DFT results

Fe3CrO6 in R3, transition: Curie by r²SCAN+U fit to orders, Monte Carlo -> TC from Jij fitted to energies of spin configurations 619 K
BaAl2Si2 in I4/mmm by DFT (r2SCAN) -> formation energy per atom -0.24 eV atom⁻¹